Simulation summary

| Formula | Case | Method | Remark | Result |
|---|---|---|---|---|
| H-Si(110) surface with each top Si atom singly terminated | etch step (*Si)(*SiH)2Si(CH3) + H2O(g) → (*Si)(*SiH)Si(CH3)(OH) + *SiH2 (H2O breaking the Si-Si chain bond), in-plane cell area of 1.25 nm² | r²SCAN+rVV10 | - | vibrational zero-point correction to ΔE‡ with respect to the pre-reaction adsorption complex -0.08 eV; ΔZPE (separated reactants → TS) -0.05 eV; zero-point energy correction to the adsorption energy prior to reaction 0.03 eV; ZPE correction to ΔE_rxn (product relative to separated reactants) 0.05 eV |
| (110) surface of CuCl | ligand transfer Cl* + Sn(acac)2 → acac* + SnCl(acac), which hands acac to a top Cu atom (originally bonded to 3 Cl), cell area 1.60 nm² | r²SCAN+rVV10 | the saddle may be that of another motion; the whole slab distorted, so it may not be the real surface | change in zero-point energy from the adsorbed state to the transition state -0.02 eV; ΔZPE of the transition state relative to the separated reactants -0.01 eV |
| otherwise adsorbate-free GaN(10-10) surface | reaction GaCl2* + H* → GaCl* + HCl(g) (elimination from an adsorbed fragment; the group's Cl leaves with the other site's H) at two bonded surface atoms (Ga-H and N-GaCl2), surface supercell of 1.32 nm² | r²SCAN+rVV10 | the saddle covers only part of the step; the surface rearranged as it relaxed | ZPE correction to Ea -0.04 eV |
| Si0.5Ge0.5(100)-(2×1), with one Cl on each dimer atom | etch step Cl2(g) → Cl (held as an anion, near the surface but with no covalent bond to it) + Cl (on its neighbour Si and a further Ge), with the surface's Si-Ge parted (the first reaction of Cl2 near the Si-Si back bond of (*Ge)(*Si)SiCl2; once the site has reacted with 1 Cl2), 1.22 nm² cell | r²SCAN+rVV10 | includes the strain of a crowded layer; one random arrangement of the alloy | change in zero-point energy from the adsorbed state to the transition state -0.02 eV; ΔZPE of the transition state relative to the separated reactants 0.00 eV; ZPE correction to the adsorption energy before reaction 0.01 eV; ZPVE correction to ΔE_rxn (product relative to separated reactants) 0.02 eV |
| pristine bixbyite In2O3(111) | etch step CH2F2(g) → CH2F (on 1 O) + F (on 2 In) (CH2F2 breaking its C-F bond), in-plane cell area of 1.78 nm² | r²SCAN+rVV10 | - | vibrational zero-point correction to ΔE‡ with respect to the pre-reaction adsorption complex -0.08 eV; ΔZPE (separated reactants → TS) -0.05 eV; zero-point energy correction to the adsorption energy prior to reaction 0.03 eV; ZPE correction to ΔE_rxn (product relative to separated reactants) 0.03 eV |
| LaF3(0001) | ligand transfer F* + Zn(CH3)2 → CH3* + ZnF(CH3), which hands CH3 to a top La atom (originally bonded to 9 F), 1.33 nm² cell | r²SCAN+rVV10 | - | change in zero-point energy from the adsorbed state to the transition state -0.06 eV; ΔZPE of the transition state relative to the separated reactants 0.00 eV; ZPE correction to the adsorption energy before reaction 0.05 eV |
| β-Si3N4(0001) (NH2: 6.0 nm⁻², NH: 6.0 nm⁻²) | etch step (*N)2(*NH)Si(CH3) + HF(g) + H2O(g) → (*N)2(*NH)SiF + CH4(g) + H2O(g) (HF replacing CH3, with H2O as the proton's relay), in-plane cell area of 1.50 nm² | r²SCAN+rVV10 | a proton is already shared or passed in the adsorbed state | vibrational zero-point correction to ΔE‡ with respect to the pre-reaction adsorption complex -0.17 eV; zero-point energy correction to the co-adsorption energy of the two reactant molecules 0.18 eV |
| bare Cu(110) | reaction H2 → H* + H* (dissociative adsorption), 1.08 nm² cell | r²SCAN+rVV10 | - | ΔE_ZPE of the intrinsic activation barrier (adsorbed state → TS) -0.09 eV; ZPE(TS) − ZPE(separated reactants) 0.00 eV; ZPE correction to the adsorption energy of the unreacted adsorbed state 0.10 eV; ZPE(product) − ZPE(separated reactants) 0.07 eV |
| low-cristobalite SiO2(101) carrying 4.9 single (Q³) SiOH groups per 100 Å² | reaction Mg-O-H* + GaMe3 → Mg-O-GaMe2* + CH4 (next cycle's ligand exchange; following O-H* + MgCp2 → O-Mg(C5H5)* + CpH and then O-Mg(C5H5)* + H2O → O-Mg(OH)* + CpH; the grafted Mg is bonded to two O and one OH of the surface), simulation cell of area 1.63 nm² | r²SCAN+rVV10 | the starting surface has a lower form | ΔZPE‡ relative to the adsorbed pre-reaction complex -0.11 eV; ΔZPE (separated reactants → transition state) -0.04 eV; ZPE correction to the pre-reaction adsorption energy 0.07 eV; zero-point vibrational energy (ZPVE) correction to the energy of reaction, from separated reactants to separated products 0.05 eV |
| H-passivated Ge(111) | reaction GeH4(g) + H* → GeH3* + H2(g) (exchange with a surface group; the molecule's Ge atom gives one of its own H atoms to the leaving group, and takes the surface's) at a surface Ge atom, surface supercell of 1.25 nm² | r²SCAN+rVV10 | - | ΔE_ZPE of the intrinsic activation barrier (adsorbed state → TS) -0.12 eV; ZPE(TS) − ZPE(separated reactants) -0.10 eV; ZPE correction to the adsorption energy of the unreacted adsorbed state 0.02 eV; zero-point correction to ΔE_rxn, from the separated reactants to the separated products -0.10 eV |
| clean Al(111) | reaction InMe3 → InMe2* + Me* (dissociative adsorption), surface supercell of 1.10 nm² | r²SCAN+rVV10 | - | ΔE_ZPE of the intrinsic activation barrier (adsorbed state → TS) -0.01 eV; ZPE(TS) − ZPE(separated reactants) 0.01 eV; ZPE correction to the adsorption energy of the unreacted adsorbed state 0.02 eV; ZPE(product) − ZPE(separated reactants) 0.02 eV |
| a-InGaZnO4 surface with an areal OH density of 6.9 × 10¹⁴ cm⁻² | reaction O-H* + AlEt3 → O-AlEt2* + C2H6 (first ligand exchange), simulation cell of area 1.16 nm² | r²SCAN+rVV10 | one patch of a glass that a learned potential made | ΔZPE‡ relative to the adsorbed pre-reaction complex -0.10 eV; ΔZPE (separated reactants → transition state) -0.09 eV; ZPE correction to the pre-reaction adsorption energy 0.01 eV; zero-point vibrational energy (ZPVE) correction to the energy of reaction, from separated reactants to separated products 0.05 eV |
| H-passivated Ge(001)-(2×1) | reaction AsH3(g) + H* → AsH2* + H2(g) (exchange with a surface group; the two bonds swap partners) at a surface Sn atom next to Ge, surface supercell of 2.56 nm² | r²SCAN+rVV10 | - | ΔE_ZPE of the intrinsic activation barrier (adsorbed state → TS) -0.05 eV; ZPE(TS) − ZPE(separated reactants) -0.02 eV; ZPE correction to the adsorption energy of the unreacted adsorbed state 0.03 eV; zero-point correction to ΔE_rxn, from the separated reactants to the separated products -0.07 eV |
| clean Ni(111) | reaction CoCp(CO)2 → Co(C5H5)(CO)* + CO* (dissociative adsorption), surface supercell of 0.83 nm² | r²SCAN+rVV10 | - | ΔE_ZPE of the intrinsic activation barrier (adsorbed state → TS) -0.02 eV; ZPE(TS) − ZPE(separated reactants) -0.07 eV; ZPE correction to the adsorption energy of the unreacted adsorbed state -0.05 eV; ZPE(product) − ZPE(separated reactants) -0.06 eV |
| fluorinated (111) facet of bixbyite Y2O3 carrying 3.1 F per square nanometre | ligand transfer F* + TiCl4 → Cl* + TiFCl3, which hands Cl to a top Y atom (originally bonded to 3 O and 3 F), cell area 1.94 nm² | r²SCAN+rVV10 | the reagent may bind far more strongly at the surface's O; the saddle covers only part of the step | change in zero-point energy from the adsorbed state to the transition state -0.02 eV |
| clean Si0.5Ge0.5(001)-2×1, strained to the lattice of Si (−2.0%) | reaction Se (adatom) + Si (top layer) → Se (top layer) + Si (adatom) (an adatom's exchange into the top layer), 2.36 nm² cell | r²SCAN+rVV10 | one random arrangement of the alloy | ZPE correction to Ea -0.04 eV; zero-point vibrational contribution to the energy of reaction -0.02 eV |
| bare TiN(100) | reaction SiH2I2 → SiH2I* + I* (dissociative adsorption), 1.16 nm² cell | r²SCAN+rVV10 | its electronic state is in doubt | ΔE_ZPE of the intrinsic activation barrier (adsorbed state → TS) -0.01 eV; ZPE(TS) − ZPE(separated reactants) -0.03 eV; ZPE correction to the adsorption energy of the unreacted adsorbed state -0.02 eV; ZPE(product) − ZPE(separated reactants) -0.02 eV |
| amorphous Al2O3 with no adsorbates or capping groups | etch step PF3(g) → F (on 1 Al) + PF2 (on 1 O) (PF3 breaking its P-F bond), in-plane cell area of 1.11 nm² | r²SCAN+rVV10 | one patch of a glass that a learned potential made | vibrational zero-point correction to ΔE‡ with respect to the pre-reaction adsorption complex -0.01 eV; ΔZPE (separated reactants → TS) 0.01 eV; zero-point energy correction to the adsorption energy prior to reaction 0.03 eV; ZPE correction to ΔE_rxn (product relative to separated reactants) 0.04 eV |
| H-passivated InN(000-1) | reaction InCH3(g) + H* → InH(CH3)* (insertion in a surface bond) at a surface N atom, H coverage of 3/4 monolayer, surface supercell of 1.30 nm² | r²SCAN+rVV10 | - | ΔE_ZPE of the intrinsic activation barrier (adsorbed state → TS) -0.17 eV; ZPE(TS) − ZPE(separated reactants) -0.12 eV; ZPE correction to the adsorption energy of the unreacted adsorbed state 0.04 eV; ZPE(product) − ZPE(separated reactants) -0.06 eV |
| otherwise H-passivated C(110) diamond surface | reaction C2H4(g) → C2H4* (addition to dangling bonds; one C atom bonds to each site) at two top atoms that face each other across a trough (bare C and bare C), surface supercell of 1.07 nm² | r²SCAN+rVV10 | - | ΔE_ZPE of the intrinsic activation barrier (adsorbed state → TS) 0.03 eV; ZPE(TS) − ZPE(separated reactants) 0.04 eV; ZPE correction to the adsorption energy of the unreacted adsorbed state 0.00 eV; ZPE(product) − ZPE(separated reactants) 0.28 eV |
| clean GaSb(110) surface | etch step *Ga + *SbH2 + HBr(g) → *Ga-Br + SbH3(g) (HBr turning SbH2 into SbH3; once the site has reacted with 2 HBr), in-plane cell area of 1.58 nm² | r²SCAN+rVV10 | the saddle covers only a later part of the step | vibrational zero-point correction to ΔE‡ with respect to the pre-reaction adsorption complex -0.05 eV; ΔZPE (separated reactants → TS) -0.05 eV |
| amorphous Si2N2O surface with 1.7 NH2/nm², 3.4 OH/nm² and 3.4 NH/nm² | etch step (*N)(*O)2SiF + HF(g) + H2O(g) → (*N)(*O)SiF2 + *OH + H2O(g) (HF breaking the Si-O back bond, with H2O as the proton's relay), reacting Si (pre-reaction bonds Si–F 1.59, Si–O 1.62/1.62, Si–N 1.70 Å), 1.62 Å bond broken, 1.18 nm² slab cell | r²SCAN+rVV10 | one patch of a glass that a learned potential made; one site of one small amorphous model; the surface is metastable, as it has a lower form | vibrational zero-point correction to ΔE‡ with respect to the pre-reaction adsorption complex -0.06 eV; ΔZPE (separated reactants → TS) 0.12 eV; zero-point energy correction to the co-adsorption energy of the two reactant molecules 0.18 eV |
| bare InAs(110) | reaction H2O → OH* + H* (dissociative adsorption), 1.57 nm² cell | r²SCAN+rVV10 | - | ΔE_ZPE of the intrinsic activation barrier (adsorbed state → TS) -0.18 eV; ZPE(TS) − ZPE(separated reactants) -0.09 eV; ZPE correction to the adsorption energy of the unreacted adsorbed state 0.09 eV; ZPE(product) − ZPE(separated reactants) -0.04 eV |
| otherwise bare GaP(110) surface | reaction AsH3(g) + Cl* → AsH2* + HCl(g) (exchange with a surface group; the molecule's H atom bonds to the surface group's Cl atom, and the rest of the molecule stays on the surface) at a surface Ga atom, H on an adjacent P atom, 1.25 nm² surface cell | r²SCAN+rVV10 | - | ΔZPE‡ relative to the adsorbed pre-reaction complex -0.04 eV; ΔZPE (separated reactants → transition state) 0.03 eV; ZPE correction to the pre-reaction adsorption energy 0.07 eV; zero-point vibrational energy (ZPVE) correction to the energy of reaction, from separated reactants to separated products -0.02 eV |